First-principles data

Calculations on In-site-doped In<sub>2</sub>O<sub>3</sub> (Ia-3) with [Bi]/([Bi] + [In]) = 1.56% (4.8×10²⁰ cm⁻³) (periodic array of neutral dopants, site beside 6 O, at the undoped r2SCAN lattice, a competing form, moved to the site beside 6 O, site symmetry 2) with r²SCAN (remark: not checked against measurements) yield an energy relative to the preferred form with site symmetry -3 of 0.01 eV, a mean nearest-neighbor distance of Bi of 2.313 Å, a shortest nearest-neighbor distance of Bi of 2.251 Å, a longest nearest-neighbor distance of Bi of 2.361 Å and a displacement of Bi from the lattice site of 0.03 Å.